DFT results

rock salt ScBi by vdW-DF-cx -> electronic density of states near the Fermi level (within about 0.2 eV) 0.195 states/eV per atom, mean Fermi velocity ⟨vF⟩ 6.405 10⁵ m/s
ordered W0.5Mo0.5N(100) surface (Imm2), 8.5 Å thick film by DFT-PBEsol -> electronic density of states near the Fermi level (within about 0.2 eV) 0.563 states/eV per atom
Zr2Zn, (100) film, about 8 Å thick by DFT (r2SCAN) -> electronic density of states near the Fermi level (within about 0.2 eV) 1.060 states/eV per atom
RhCo (P-6m2), (11-20) surface, 3.9 Å film by vdW-DF-cx -> electronic density of states near the Fermi level (within about 0.2 eV) 1.539 states/eV per atom, spin polarization near the Fermi level -13.94 %, highest spin moment of any atom 1.969 Bohr magnetons
Mo4 W3(001) surface (C2/m), 15.7 Å thick film by DFT-PBE -> electronic density of states near the Fermi level (within about 0.2 eV) 0.736 states/eV per atom
ordered W0.6Mo0.4(110) surface (I4/mmm), 8.9 Å thick film by DFT (r2SCAN) (remark: doubtful) -> electronic density of states near the Fermi level (within about 0.2 eV) 0.745 states/eV per atom
ordered FeSe0.5Te0.5(11-20) surface (P-6m2), 7.8 Å thick film by PW91 -> electronic density of states near the Fermi level (within about 0.2 eV) 1.326 states/eV per atom, spin polarization near the Fermi level -27.90 %, highest spin moment of any atom 2.089 Bohr magnetons
Ca1 Co2 P2(100) surface (I4/mmm), 3.9 Å thick film by revPBE (remark: doubtful) -> electronic density of states near the Fermi level (within about 0.2 eV) 0.482 states/eV per atom